First-principles data

InGaZnO4 in the amorphous phase, Zn atom (bonded to 4 O; 2.80 Å from the defect) at an O vacancy holding one H (charge +1; as H on metal; the missing O was bonded to 1 In and 3 Zn; nearest metals Zn at 1.9 Å, Zn at 2.0 Å, In at 2.0 Å, Zn at 2.8 Å and Zn at 3.3 Å) by DFT-r2SCAN (remark: such values missed their lab check; a learned potential made the glass; includes a lasting rearrangement of the glass) -> C_Q(⁶⁷Zn) -16.5 MHz, asymmetry parameter of the nuclear quadrupole interaction 0.77